Calculated properties

r²SCAN ΔSCF on r²SCAN+rVV10 geometries gives a surface Co atom (bonded to H and 9 Co, and to Al of the adsorbate; level with the adsorbate-free surface's top heavy atom) beside the adsorbed product of the step AlHMe2 → AlMe2* + H* on clean (0001) surface of cobalt (coverage 1.19 per nm²) (remark: its lab check passed, but had no case like this; its calibration, in a metal, may not carry over; the product may have lower forms; about the mean of a spin-split line) a Co 2p3/2 binding energy (referenced to the Fermi level, calibrated to one measured line) of 778.38 eV. r²SCAN ΔSCF on r²SCAN+rVV10 geometries gives a Co atom (in C2CoO2; bonded to 2 C, and to 2 O of the surface) of the adsorbed product of the step O-H* + CoCp(CO)2 → O-Co(CO)2* + CpH on α-Al2O3 (0001) (hydroxylated, bridging OH: 15.3 nm⁻²) (coverage 0.73 per nm²) (remark: its lab check passed, but had no case like this; its calibration, in a metal, may not carry over; the product may have lower forms; less sure, as electrons probably drifted into a level that the hole pulls down; less sure for a transition metal in a compound) a Co 2p3/2 binding energy (referenced to the vacuum level of the adsorbate-free surface, calibrated to one measured line) of 784.90 eV. r²SCAN ΔSCF on r²SCAN+rVV10 geometries predicts that a Co atom (in C11H10Co2O5; bonded to 4 C and Co, and to 2 Mo of the surface) of the adsorbed product of the step CCTBA → CO* + C11H10Co2O5* (CCTBA dissociates at its Co-C bond) on bare Mo(110) (coverage 0.89 per nm²) (remark: its lab check passed, but had no case like this; its calibration, in a metal, may not carry over; the product may have lower forms; less sure for a transition metal in a compound) has a Co 2p3/2 binding energy (referenced to the Fermi level, calibrated to one measured line) of 778.96 eV. r²SCAN ΔSCF on r²SCAN+rVV10 geometries predicts that a Co atom (bonded to 5 C and Co) of intact adsorbed dicobalt hexacarbonyl tert-butylacetylene on unpassivated germanium (100) in the p(2×2) tilted-dimer structure (coverage 0.78 per nm²) (remark: its lab check passed, but had no case like this; partly dissociated, with a bond stretched by over 18%; its calibration, in a metal, may not carry over; less sure for a transition metal in a compound) has a Co 2p3/2 binding energy (referenced to the vacuum level of the adsorbate-free surface, calibrated to one measured line) of 785.53 eV.